DFT results

| Crystal | Symmetry | Method | Result |
|---|---|---|---|
| Al₂PAs | P3m1 | DFT (LDA) | elastic Debye temperature 440.6 K |
| PtPdCo2Si4 | Pm | PET-OMat-S (machine-learned potential) | bulk modulus 175 GPa |
| ZrTaHf₂N₄ | R-3m | DFT-PBEsol | volume 11.2 Å³/atom |
| InGaSb₂ | Cm | DFT-PBE | density 5.353 g/cm³; mean distance to the nearest neighbour 2.742 Å; lattice constant a 16.83 Å; lattice constant b 4.533 Å; lattice constant c 7.852 Å; β of the conventional cell 117.6 ° |